Relaxed structures from a DFT study of P on N's site at the perfect basal screw dislocation in GaN (P63mc)

They can include metastable forms and reference structures, such as a clean host or a free molecule. Learned potentials proposed many of the starting structures, and made any amorphous part.

The defect in the perfect supercell (Ga288N287P, charge +2), relaxed in r2SCAN:
576
Lattice="16.5425 -15.5511 0 16.5425 15.5511 0 0 0 12.7345" pbc="T T T"
N 20.228 -10.985 0.001
Ga 18.38 -10.366 0.001
N 12.863 -8.408 0
N 18.381 -8.414 0.001
N 23.895 -8.415 0.001
Ga 9.191 -7.777 0.001
Ga 14.703 -7.772 0.001
Ga 20.219 -7.772 0
N 9.192 -5.825 0.001
N 14.705 -5.822 0.001
N 20.218 -5.822 0
N 25.731 -5.826 0
Ga 7.355 -5.189 0.001
Ga 12.867 -5.184 0
Ga 18.38 -5.183 0
Ga 23.893 -5.185 -0.001
N 7.354 -3.234 0.003
N 12.868 -3.232 0.001
N 18.38 -3.232 0.001
N 23.891 -3.233 0
Ga 9.194 -2.595 0.003
Ga 14.706 -2.594 0.001
Ga 20.218 -2.594 0.001
Ga 25.728 -2.596 -0.001
N 9.197 -0.643 0.002
N 14.707 -0.642 0
N 20.218 -0.642 0
Ga 7.363 -0.002 0.003
Ga 12.87 -0.004 0.001
Ga 18.38 -0.005 0
N 12.867 1.948 0.001
N 18.381 1.947 0.001
N 23.892 1.948 -0.001
N 7.355 1.951 0.001
Ga 9.196 2.59 0.002
Ga 14.705 2.584 0.001
Ga 20.218 2.584 0
N 9.192 4.542 0
N 14.703 4.536 0
N 20.22 4.536 -0.001
N 25.732 4.543 -0.001
Ga 7.356 5.185 0
Ga 12.864 5.173 0
Ga 23.893 5.18 -0.001
N 12.86 7.125 0
N 23.896 7.132 0
Ga 9.191 7.772 0.001
Ga 20.229 7.75 0.001
Ga 14.694 12.946 0.004
N 15.573 -13.534 1.589
Ga 17.461 -12.979 1.596
N 11.945 -11.003 1.591
N 17.461 -11.018 1.592
Ga 15.622 -10.366 1.59
Ga 21.148 -10.35 1.593
N 10.108 -8.415 1.592
N 15.624 -8.415 1.592
N 21.14 -8.404 1.592
Ga 11.945 -7.771 1.592
Ga 17.462 -7.773 1.593
Ga 22.979 -7.772 1.593
N 6.436 -5.827 1.593
N 11.947 -5.821 1.592
N 17.462 -5.822 1.592
N 22.976 -5.821 1.592
Ga 10.11 -5.185 1.592
Ga 15.624 -5.183 1.591
Ga 21.137 -5.185 1.591
Ga 26.649 -5.189 1.591
N 4.591 -3.234 1.594
N 10.111 -3.233 1.593
N 15.624 -3.232 1.592
N 21.136 -3.233 1.592
N 26.646 -3.235 1.591
Ga 6.434 -2.595 1.595
Ga 11.95 -2.595 1.593
Ga 17.462 -2.594 1.593
Ga 22.973 -2.595 1.592
Ga 28.482 -2.598 1.591
P 0.914 -0.666 1.592
N 6.438 -0.64 1.594
N 11.951 -0.643 1.592
N 17.462 -0.642 1.592
N 22.972 -0.643 1.591
N 28.47 -0.641 1.589
Ga 4.602 0.004 1.596
Ga 10.116 -0.004 1.593
Ga 15.625 -0.005 1.592
Ga 21.134 -0.004 1.591
Ga 26.631 -0.001 1.589
Ga 31.916 0.095 1.576
N 10.111 1.949 1.593
N 15.624 1.947 1.593
N 21.137 1.948 1.592
N 4.596 1.958 1.594
N 26.645 1.951 1.591
Ga 6.442 2.592 1.595
Ga 11.949 2.586 1.593
Ga 17.462 2.584 1.593
Ga 22.975 2.586 1.592
Ga 28.48 2.597 1.591
N 6.437 4.545 1.593
N 11.946 4.537 1.592
N 17.462 4.537 1.592
N 22.979 4.537 1.592
Ga 10.11 5.18 1.592
Ga 15.622 5.171 1.591
Ga 21.14 5.169 1.591
Ga 26.647 5.184 1.591
N 10.107 7.132 1.592
N 15.62 7.125 1.592
N 21.144 7.119 1.592
Ga 11.946 7.767 1.592
Ga 17.462 7.751 1.593
Ga 22.978 7.769 1.593
N 11.945 9.721 1.591
N 17.461 9.711 1.592
Ga 15.591 10.294 1.59
Ga 21.14 10.356 1.593
N 15.574 12.234 1.591
Ga 17.462 12.668 1.597
N 18.407 -13.533 3.223
Ga 14.683 -12.926 3.204
N 14.698 -10.986 3.191
N 20.229 -10.984 3.185
Ga 12.857 -10.357 3.184
Ga 18.381 -10.366 3.182
N 12.864 -8.409 3.184
N 18.381 -8.414 3.183
N 23.895 -8.415 3.185
Ga 9.191 -7.777 3.185
Ga 14.704 -7.773 3.183
Ga 20.219 -7.773 3.186
N 9.192 -5.825 3.184
N 14.705 -5.822 3.183
N 20.218 -5.822 3.184
N 25.731 -5.826 3.184
Ga 7.355 -5.188 3.184
Ga 12.867 -5.184 3.184
Ga 18.38 -5.183 3.183
Ga 23.894 -5.185 3.183
N 7.354 -3.234 3.184
N 12.868 -3.233 3.185
N 18.38 -3.232 3.184
N 23.892 -3.233 3.184
N 29.399 -3.239 3.184
Ga 3.679 -2.605 3.195
Ga 9.194 -2.595 3.185
Ga 14.706 -2.594 3.185
Ga 20.218 -2.594 3.184
Ga 25.728 -2.596 3.185
N 3.746 -0.643 3.23
N 9.198 -0.643 3.184
N 14.707 -0.642 3.184
N 20.217 -0.643 3.183
N 25.724 -0.643 3.184
N 31.183 -0.644 3.208
Ga 7.363 -0.003 3.185
Ga 12.87 -0.004 3.184
Ga 18.38 -0.005 3.183
Ga 23.886 -0.004 3.183
Ga 29.35 0.003 3.2
N 12.867 1.948 3.185
N 18.381 1.947 3.184
N 23.892 1.948 3.184
N 7.356 1.951 3.187
N 29.395 1.955 3.186
Ga 3.705 2.626 3.194
Ga 9.195 2.59 3.186
Ga 14.705 2.584 3.185
Ga 20.218 2.584 3.185
Ga 25.727 2.591 3.184
N 9.192 4.542 3.185
N 14.703 4.536 3.184
N 20.22 4.536 3.185
N 25.732 4.542 3.184
Ga 7.356 5.185 3.185
Ga 12.864 5.173 3.184
Ga 18.381 5.171 3.184
Ga 23.894 5.18 3.183
N 12.86 7.125 3.185
N 18.383 7.125 3.187
N 23.896 7.132 3.185
Ga 14.699 7.75 3.192
Ga 20.229 7.749 3.186
Ga 9.191 7.772 3.185
N 14.692 9.7 3.197
N 20.238 9.698 3.187
Ga 18.398 10.294 3.211
Ga 12.859 10.357 3.185
N 18.407 12.232 3.225
Ga 14.696 12.944 3.179
Ga 1.965 0.091 3.382
N 15.624 -13.593 4.772
Ga 17.455 -12.925 4.799
N 11.944 -11.005 4.776
N 17.457 -10.984 4.783
Ga 21.145 -10.356 4.781
Ga 15.618 -10.35 4.781
N 10.109 -8.416 4.776
N 15.622 -8.404 4.777
N 21.139 -8.408 4.778
Ga 11.946 -7.774 4.777
Ga 17.462 -7.772 4.776
Ga 22.978 -7.773 4.777
N 6.439 -5.829 4.778
N 11.948 -5.823 4.776
N 17.462 -5.821 4.775
N 22.976 -5.822 4.775
Ga 10.111 -5.186 4.776
Ga 15.624 -5.184 4.775
Ga 21.137 -5.184 4.775
Ga 26.648 -5.189 4.776
N 4.605 -3.24 4.782
N 10.111 -3.234 4.776
N 15.624 -3.233 4.776
N 21.137 -3.232 4.776
N 26.646 -3.236 4.776
Ga 6.443 -2.599 4.781
Ga 11.95 -2.595 4.777
Ga 17.462 -2.594 4.776
Ga 22.974 -2.595 4.777
Ga 28.482 -2.601 4.779
N 0.924 -0.644 4.84
N 6.47 -0.646 4.79
N 11.952 -0.643 4.776
N 17.462 -0.643 4.775
N 22.972 -0.643 4.776
N 28.464 -0.646 4.789
Ga 4.652 0.003 4.81
Ga 10.117 -0.003 4.776
Ga 15.625 -0.004 4.775
Ga 21.134 -0.005 4.775
Ga 26.63 -0.001 4.78
Ga 32.166 0.003 4.771
N 10.112 1.949 4.777
N 15.624 1.948 4.776
N 21.137 1.947 4.776
N 4.61 1.957 4.785
N 26.644 1.95 4.777
Ga 6.448 2.597 4.782
Ga 11.95 2.587 4.777
Ga 17.462 2.584 4.777
Ga 22.974 2.587 4.776
Ga 28.478 2.596 4.781
N 6.438 4.547 4.778
N 11.947 4.539 4.777
N 17.462 4.536 4.777
N 22.978 4.539 4.776
Ga 10.111 5.181 4.776
Ga 15.622 5.168 4.777
Ga 21.139 5.173 4.777
Ga 26.648 5.184 4.776
N 10.108 7.133 4.777
N 15.621 7.119 4.78
N 21.143 7.124 4.781
Ga 17.458 7.749 4.784
Ga 11.946 7.769 4.777
Ga 22.979 7.769 4.778
N 11.943 9.723 4.777
N 17.454 9.698 4.791
Ga 15.623 10.355 4.775
Ga 21.145 10.356 4.779
N 15.627 12.317 4.769
Ga 17.47 12.945 4.777
N 18.386 -13.594 6.375
Ga 14.7 -12.958 6.369
N 14.702 -11.006 6.367
N 20.22 -11.001 6.368
Ga 12.864 -10.365 6.367
Ga 18.384 -10.354 6.371
N 12.867 -8.414 6.367
N 18.382 -8.406 6.369
N 23.895 -8.415 6.369
Ga 9.192 -7.778 6.369
Ga 14.703 -7.77 6.369
Ga 20.22 -7.769 6.37
N 9.194 -5.826 6.368
N 14.705 -5.82 6.368
N 20.218 -5.82 6.368
N 25.731 -5.826 6.368
Ga 7.357 -5.19 6.369
Ga 12.867 -5.184 6.367
Ga 18.38 -5.183 6.366
Ga 23.893 -5.186 6.367
N 7.36 -3.237 6.372
N 12.868 -3.232 6.368
N 18.38 -3.232 6.367
N 23.892 -3.234 6.368
N 29.409 -3.235 6.366
Ga 3.682 -2.599 6.371
Ga 9.198 -2.596 6.371
Ga 14.706 -2.594 6.368
Ga 20.217 -2.594 6.368
Ga 25.729 -2.597 6.369
N 3.688 -0.641 6.377
N 9.208 -0.644 6.373
N 14.707 -0.643 6.367
N 20.216 -0.643 6.366
N 25.722 -0.644 6.37
N 31.243 -0.64 6.362
Ga 1.851 0.004 6.405
Ga 7.378 -0.001 6.376
Ga 12.871 -0.004 6.367
Ga 18.379 -0.005 6.366
Ga 23.885 -0.003 6.368
Ga 29.402 -0.002 6.367
N 12.868 1.948 6.368
N 18.38 1.947 6.368
N 23.892 1.949 6.368
N 7.362 1.951 6.373
N 29.406 1.951 6.365
Ga 3.683 2.599 6.372
Ga 9.199 2.592 6.371
Ga 14.706 2.585 6.369
Ga 20.218 2.585 6.368
Ga 25.727 2.591 6.37
N 9.193 4.543 6.369
N 14.704 4.536 6.369
N 20.22 4.536 6.368
N 25.732 4.542 6.367
Ga 7.357 5.185 6.369
Ga 12.867 5.178 6.367
Ga 18.382 5.171 6.369
Ga 23.894 5.18 6.367
N 12.866 7.132 6.368
N 18.384 7.123 6.372
N 23.897 7.132 6.369
Ga 9.191 7.773 6.369
Ga 14.704 7.768 6.369
Ga 20.221 7.765 6.369
N 14.703 9.723 6.367
N 20.221 9.719 6.368
Ga 12.865 10.361 6.367
Ga 18.383 10.354 6.37
N 18.386 12.309 6.372
Ga 14.704 12.955 6.364
N 15.624 -13.599 7.958
Ga 17.459 -12.948 7.959
N 11.946 -11.008 7.958
N 17.461 -10.999 7.959
Ga 15.621 -10.362 7.958
Ga 21.142 -10.363 7.959
N 10.111 -8.417 7.96
N 15.623 -8.412 7.959
N 21.139 -8.412 7.96
Ga 11.947 -7.776 7.96
Ga 17.46 -7.769 7.96
Ga 22.977 -7.775 7.96
N 6.436 -5.828 7.96
N 11.95 -5.824 7.959
N 17.461 -5.819 7.959
N 22.974 -5.824 7.959
Ga 10.113 -5.187 7.959
Ga 15.623 -5.181 7.959
Ga 21.137 -5.183 7.958
Ga 26.65 -5.188 7.958
N 4.602 -3.237 7.961
N 10.115 -3.235 7.961
N 15.624 -3.231 7.96
N 21.136 -3.232 7.959
N 26.651 -3.234 7.959
Ga 6.441 -2.598 7.962
Ga 11.952 -2.595 7.961
Ga 17.462 -2.594 7.96
Ga 22.973 -2.595 7.96
Ga 28.488 -2.597 7.958
N 0.911 -0.65 7.957
N 6.447 -0.643 7.962
N 11.957 -0.643 7.961
N 17.462 -0.643 7.959
N 22.969 -0.643 7.957
N 28.484 -0.643 7.955
Ga 4.615 0.001 7.959
Ga 10.125 -0.002 7.96
Ga 15.625 -0.005 7.959
Ga 21.132 -0.004 7.958
Ga 26.645 -0.003 7.957
Ga 32.159 -0.002 7.955
N 10.116 1.95 7.961
N 15.624 1.946 7.96
N 21.136 1.947 7.959
N 26.649 1.95 7.958
N 4.602 1.953 7.962
Ga 6.441 2.594 7.962
Ga 11.953 2.589 7.961
Ga 17.461 2.584 7.96
Ga 22.972 2.589 7.959
Ga 28.485 2.591 7.958
N 6.435 4.545 7.96
N 11.949 4.541 7.96
N 17.46 4.535 7.959
N 22.976 4.54 7.959
Ga 10.113 5.182 7.959
Ga 15.623 5.176 7.959
Ga 21.138 5.177 7.958
Ga 26.65 5.183 7.958
N 10.11 7.134 7.96
N 15.623 7.13 7.959
N 21.14 7.13 7.96
Ga 11.947 7.771 7.96
Ga 17.462 7.765 7.96
Ga 22.977 7.77 7.96
N 11.946 9.725 7.958
N 17.46 9.72 7.959
Ga 15.622 10.36 7.958
Ga 21.141 10.359 7.959
N 15.622 12.316 7.958
Ga 17.461 12.947 7.959
N 18.384 -13.594 9.544
Ga 14.698 -12.958 9.546
N 14.702 -11.006 9.548
Ga 12.863 -10.365 9.548
Ga 18.384 -10.353 9.546
N 18.382 -8.406 9.55
Ga 14.703 -7.769 9.55
N 25.73 -5.826 9.549
Ga 7.357 -5.19 9.55
Ga 23.893 -5.186 9.55
Ga 25.728 -2.596 9.549
N 3.686 -0.64 9.546
N 25.72 -0.644 9.543
N 31.24 -0.64 9.547
Ga 1.848 0.005 9.506
Ga 7.376 -0.001 9.544
Ga 23.884 -0.003 9.546
Ga 29.399 -0.003 9.544
N 23.891 1.949 9.549
N 29.405 1.951 9.55
Ga 3.682 2.6 9.55
Ga 25.726 2.591 9.548
N 14.704 4.536 9.549
N 20.22 4.536 9.55
N 25.731 4.543 9.549
Ga 7.357 5.185 9.55
Ga 18.382 5.171 9.549
Ga 23.893 5.18 9.55
N 18.384 7.123 9.547
N 14.703 9.723 9.549
Ga 12.864 10.361 9.549
Ga 18.382 10.354 9.547
N 18.385 12.31 9.548
N 20.219 -11.001 9.552
N 12.866 -8.414 9.551
N 23.895 -8.415 9.551
Ga 9.191 -7.778 9.551
Ga 20.22 -7.769 9.55
N 9.194 -5.826 9.551
N 14.705 -5.82 9.55
N 20.219 -5.82 9.55
Ga 12.867 -5.183 9.551
Ga 18.38 -5.183 9.551
N 7.359 -3.236 9.551
N 12.868 -3.232 9.553
N 18.38 -3.231 9.551
N 23.891 -3.234 9.55
N 29.408 -3.235 9.55
Ga 3.681 -2.6 9.551
Ga 9.198 -2.597 9.552
Ga 14.706 -2.594 9.553
Ga 20.217 -2.594 9.552
N 9.205 -0.644 9.55
N 14.708 -0.643 9.552
N 20.217 -0.643 9.551
Ga 12.872 -0.004 9.552
Ga 18.379 -0.005 9.55
N 12.868 1.948 9.552
N 18.38 1.947 9.551
N 7.361 1.951 9.551
Ga 9.199 2.591 9.552
Ga 14.706 2.585 9.551
Ga 20.218 2.585 9.551
N 9.193 4.543 9.551
Ga 12.867 5.178 9.551
N 12.866 7.131 9.551
N 23.897 7.132 9.551
Ga 9.191 7.773 9.551
Ga 14.704 7.768 9.55
Ga 20.22 7.765 9.551
N 20.221 9.72 9.551
Ga 14.703 12.955 9.552
N 15.622 -13.593 11.143
Ga 17.451 -12.923 11.119
N 11.943 -11.004 11.14
N 17.456 -10.983 11.135
Ga 21.144 -10.356 11.138
Ga 15.617 -10.348 11.134
N 10.109 -8.415 11.143
N 15.622 -8.403 11.141
N 21.139 -8.408 11.141
Ga 11.946 -7.773 11.142
Ga 17.462 -7.771 11.144
Ga 22.978 -7.774 11.144
N 6.439 -5.828 11.142
N 11.948 -5.822 11.142
N 17.462 -5.821 11.143
N 22.975 -5.823 11.143
Ga 10.111 -5.186 11.143
Ga 15.624 -5.184 11.143
Ga 21.137 -5.184 11.142
Ga 26.647 -5.189 11.141
N 4.603 -3.239 11.14
N 10.112 -3.234 11.145
N 15.624 -3.233 11.144
N 21.136 -3.232 11.143
N 26.644 -3.236 11.141
Ga 6.443 -2.601 11.143
Ga 11.95 -2.595 11.145
Ga 17.462 -2.594 11.144
Ga 22.973 -2.595 11.142
Ga 28.48 -2.6 11.138
N 0.92 -0.644 11.075
N 6.463 -0.646 11.136
N 11.952 -0.643 11.144
N 17.462 -0.642 11.143
N 22.972 -0.643 11.141
N 28.457 -0.646 11.12
Ga 4.646 0.005 11.111
Ga 10.117 -0.003 11.145
Ga 15.625 -0.004 11.143
Ga 21.134 -0.004 11.141
Ga 26.626 -0.001 11.131
Ga 32.158 0.003 11.137
N 10.112 1.949 11.145
N 15.624 1.948 11.143
N 21.137 1.948 11.142
N 4.607 1.956 11.138
N 26.642 1.951 11.14
Ga 6.447 2.597 11.142
Ga 11.951 2.587 11.144
Ga 17.462 2.584 11.143
Ga 22.974 2.587 11.142
Ga 28.477 2.597 11.135
N 6.437 4.547 11.142
N 11.947 4.539 11.142
N 17.462 4.536 11.142
N 22.977 4.539 11.142
Ga 10.111 5.181 11.143
Ga 15.622 5.168 11.14
Ga 21.139 5.173 11.14
Ga 26.647 5.184 11.14
N 10.108 7.133 11.143
N 15.621 7.118 11.139
N 21.142 7.125 11.139
Ga 17.458 7.749 11.136
Ga 11.945 7.769 11.142
Ga 22.979 7.769 11.143
N 11.942 9.722 11.139
N 17.454 9.699 11.128
Ga 15.622 10.355 11.141
Ga 21.144 10.356 11.14
N 15.625 12.317 11.148
Ga 17.468 12.944 11.142
Ga 1.956 0.097 12.521
N 18.405 -13.535 12.694
Ga 14.681 -12.924 12.713
N 14.697 -10.984 12.725
Ga 12.856 -10.356 12.731
N 29.398 -3.239 12.731
Ga 3.677 -2.607 12.73
N 3.732 -0.643 12.7
N 25.723 -0.643 12.731
N 31.168 -0.643 12.695
Ga 23.885 -0.004 12.732
Ga 29.343 0.004 12.705
N 29.393 1.956 12.728
Ga 3.706 2.626 12.732
Ga 25.727 2.591 12.733
Ga 18.381 5.171 12.733
N 18.383 7.125 12.732
Ga 14.699 7.75 12.727
N 14.692 9.699 12.719
N 20.237 9.7 12.733
Ga 18.396 10.294 12.708
Ga 12.858 10.357 12.731
N 18.405 12.234 12.695
